First-principles data

Compound & Space group & System & Theory & Remark & CBM effective mass [m_0] & observed \\
\hline
InGa2AlO6 & Cm & - & DFT (PBEsol) & - & 0.25 & - \\
Al₃As₂Sb & #44 & - & r2SCAN meta-GGA & - & 0.33 & - \\
Ga₂AlN₃ & #36 & - & GLLB-SC & - & 0.25 & - \\
PbHg₄S₅ & #44 & - & DFT-LDA & - & 0.37 & - \\
Al₅C₃N & #194 & +1% [0001] uniaxial strain & DFT (PBEsol) & - & 0.35 & - \\
Li2TaNbO6 & R-3 & -1% biaxial strain in the (0001) plane & DFT (PBEsol) & - & 0.61 & - \\
Li2CaGeO4 & I-42m & - & DFT (PBE) & - & 0.47 & - \\
Al₆SbAs₅ & #156 & - & DFT-LDA & - & 0.32 & - \\
WMo3Se2Te6 & P3m1 & +3% uniaxial strain along [1-100] & rev-vdW-DF2 & - & 0.80 & - \\
Mo4SSe7 & P3m1 & - & DFT-LDA & - & 0.58 & - \\
zinc-blende InP & F-43m & - & RPBE & - & 0.06 & electron mass = 0.077 m_e (conductivity) \\
ZnZrI6 & R3 & +1.5% shear strain between [11-20] and [1-100] & PBE+D3(BJ) & - & 0.63 & - \\
PbCdS₂ & #160 & under 2 GPa & PW91 & - & 0.69 & - \\
ordered W₀.₅Mo₀.₅Se₁.₂₅Te₀.₇₅ & #156 & [11-20]–[1-100] shear strain: +1.2% & DFT-LDA & doubtful: the gap is so narrow that the bands may be inverted & 0.67 & - \\
Ba₂ZrSnO₆ & #123 & under biaxial strain of -2.4% in the (001) plane & mBJ & - & 0.35 & - \\
YIn4N5 & I4/m & -0.75% biaxial strain in the (001) plane & DFT (PBEsol) & - & 0.12 & - \\
Ga3AlAs3Sb & Pmm2 & - & r2SCAN meta-GGA & doubtful & 0.06 & - \\
ordered ZnS₀.₅Se₀.₅ & #156 & under biaxial strain of -1% in the (0001) plane & PW91 & - & 0.14 & - \\
ordered AlSe₀.₅S₀.₅ & #187 & - & optB88-vdW & - & 0.50 & - \\
AlB₃N₄ & #160 & - & DFT (PBE) & - & 0.46 & - \\
SrMgFeH₆ & #216 & - & DFT (PBEsol) & - & 0.87 & - \\
AlBN₂ & #160 & (0001) plane strained biaxially by +2%, remaining dimensions unchanged & WC & - & 0.42 & - \\
In2SeS & P-6m2 & - & PBE+D3(BJ) & - & 0.10 & - \\
YSc4In2N7 & Cm & - & DFT (PBEsol) & - & 0.37 & - \\